DFT results

amorphous Ta58Ge25Zn9Al8 oxide by r2SCAN+rVV10 (remark: a learned potential made the glass) -> ρ 6.416 g/cc, elastic modulus 84.9 GPa, mean number of nearest neighbours around a cation 5.06, mean bond distance 1.904 angstrom, ΔE_form -2.63 eV/atom
Ge50Si10Se40 glass by r2SCAN+rVV10 (remark: a learned potential made the glass) -> ρ 4.552 g/cc, elastic modulus 42.1 GPa, mean number of nearest neighbours 3.19, mean bond distance 2.438 angstrom, ΔE_form -0.0834 eV/atom
Si0.77B0.23O0.79N0.73 glass by r2SCAN with HSE06's shift (remark: a learned potential made the glass) -> calculated band gap energy by the Tauc method 5.32 eV, refractive index at a wavelength of 633 nm 1.711
36.1In2O3·63.9SnO2 glass by r²SCAN (remark: a learned potential made the glass) -> εs 15.9
amorphous C74H26 at 2.341 g/cm³ by r2SCAN+rVV10 (remark: a learned potential made the glass) -> elastic modulus 294 GPa, mean number of nearest neighbours 3.38, mean bond distance 1.474 angstrom, ΔE_form 0.328 eV/atom, pressure 11 GPa
Ge40Sb15S45 glass by a learned potential -> ρ 3.954 g/cc, atomic density 38.56 atoms/nm³, mean number of nearest neighbours per atom 2.962
amorphous As44Ge15Te41 by HSE06 (remark: a learned potential made the glass) -> calculated Eg (without band tails) 1.44 eV
Ni60B40 glass by r²SCAN (remark: a learned potential made the glass) -> ρ 7.593 g/cc, mean number of nearest neighbours 11.3, mean bond distance 2.280 angstrom, ΔE_form -0.165 eV/atom
amorphous Si20Ge18S62 by a learned potential -> ρ 2.182 g/cc, atomic density 34.06 atoms/nm³, mean number of nearest neighbours per atom 2.715
amorphous Ge15S50Te35 by r2SCAN+rVV10 (remark: a learned potential made the glass) -> ρ 3.942 g/cc, elastic modulus 17.9 GPa, mean number of nearest neighbours 2.37, mean bond distance 2.402 angstrom, ΔE_form -0.0608 eV/atom
71SiO2·29B2O3 glass by r2SCAN+rVV10 (remark: a learned potential made the glass) -> ρ 2.093 g/cc, elastic modulus 42.3 GPa, mean number of nearest neighbours around a cation 3.55, mean bond distance 1.523 angstrom, ΔE_form -2.78 eV/atom
B52N48 glass (density 2.474 g/cm³) by r2SCAN with HSE06's shift (remark: a learned potential made the glass; this method failed a lab check: refractive index) -> refractive index at a wavelength of 633 nm 2.219
amorphous Sb25Sn15Ag10Se50 by r2SCAN with HSE06's shift (remark: a learned potential made the glass; this method failed a lab check: Tauc gap, between like materials) -> calculated band gap energy by the Tauc method 0.897 eV
Hf0.62Al0.38O0.724N0.724 glass by r2SCAN+rVV10 (remark: a learned potential made the glass) -> ρ 7.826 g/cc, elastic modulus 163 GPa, mean number of nearest neighbours around a cation 5.20, mean bond distance 2.043 angstrom, ΔE_form -2.50 eV/atom
50SiO2·16.7Al2O3·11.5B2O3·21.8CaO glass by r²SCAN (remark: a learned potential made the glass) -> εs 6.04
89.5HfO2·10.5Lu2O3 glass by r²SCAN (remark: a learned potential made the glass) -> εs 18.2